At the r2SCAN+rVV10 level, monolayer boron phosphide on a polar monolayer of CuInP2Se6 (2×2 on 1×1 cells, the polar layer strained to fit, as the polar layer's dipole switches from away from boron phosphide to toward it) (remark: not checked against measurements) shows a change in energy of -1.37 meV/Å², a change in the electrostatic potential step (vacuum above minus below) of 0.736 V, a change in the valence band offset (boron phosphide's edge minus the polar layer's) of -0.321 eV, a change in the conduction band offset (boron phosphide's edge minus the polar layer's) of -0.436 eV and a change in the mean electrostatic potential at boron phosphide's atoms relative to the polar layer's of 0.361 V.
According to r2SCAN+rVV10, single-layer SnS2 stacked on polar single-layer CuBiP2S6 (polar dipole away from SnS2 → toward SnS2, √3×√3 on 1×1 rotated 30°, polar layer strained) (remark: not checked against measurements) has a change in energy of -1.55 meV/Å², a change in the electrostatic potential step (vacuum above minus below) of 0.632 V, a change in the valence band offset (SnS2's edge minus the polar layer's) of -0.336 eV, a change in the conduction band offset (SnS2's edge minus the polar layer's) of -0.366 eV and a change in the mean electrostatic potential at SnS2's atoms relative to the polar layer's of 0.358 V.